DFT results

When Al3In2P4Sb (space group P1) is calculated with HISS, the harmonic mean of the directional hole effective masses is 0.288 m0, the shear modulus (VRH average) is 44.29 GPa, the VRH Young's modulus is 112.2 GPa, the highest Γ-point phonon frequency of the simulation cell is 443.5 cm⁻¹, the In5P4Sb–Al5P4Sb mixing energy (I-4 endmembers as reference) is 4.142 meV atom⁻¹ and the ν_VRH is 0.266.

We ran PBEsol on orthorhombic Ca4SbCl5 (space group Immm, No. 71) and found that its harmonic mean of the directional hole effective masses is 0.473 m0, its shear modulus (VRH average) is 12.58 GPa, its VRH Young's modulus is 33.41 GPa, its ν_VRH is 0.328 and its longitudinal sound speed in the polycrystalline material is 4.182 km/s.

We ran optPBE-vdW on SrSbAsO6 (space group P312) (remark: doubtful) and found that its harmonic mean of the directional hole effective masses is 4.205 m0.

When monoclinic La4S2TeSeH4 (space group C2/m, No. 12) is calculated with r2SCAN, the harmonic mean of the directional hole effective masses is 0.758 m0, the highest Γ-point phonon frequency of the simulation cell is 1061 cm⁻¹ and the La2STeH2–La2SSeH2 mixing energy (P-3m1 endmembers as reference) is 11.12 meV atom⁻¹.

When tetragonal BiBa4Te2Br (space group I4/mmm, No. 139) is calculated with r2SCAN, the harmonic mean of the directional hole effective masses is 0.372 m0.

We ran r2SCAN on Pb4Ta2O9 (space group P63/m) (remark: doubtful) and found that its harmonic mean of the directional hole effective masses is 1.150 m0.

When rhombohedral PdBa2Se (space group R-3m, No. 166) is calculated with PBEsol, the harmonic mean of the directional hole effective masses is 0.332 m0, the shear modulus (VRH average) is 17.90 GPa, the VRH Young's modulus is 46.06 GPa, the C11 is 58.05 GPa and the C12 is 21.00 GPa.

We ran r2SCAN-L on trigonal ScLiCs2Cl6 (space group P-3m1, No. 164) and found that its harmonic mean of the directional hole effective masses is 2.065 m0.